{"compound": "Al₂SiO₅ in non-crystalline form", "system": "reaction Al-O + HBr → Al-Br + H-O of one molecule with one Al-O bond, at one 1.92 Å bond picked for a low transition state and for a low product, with the attacked Al bonded to 5 O, and the leaving O to 3 Al at angles of 124° and 127° to the bond, before the molecule comes", "method": "r2SCAN+rVV10", "remark": "a learned potential made the glass", "Bader charge on the attacked Al atom [e]": 2.51, "partial charge (Bader) on the leaving O [e]": -1.66}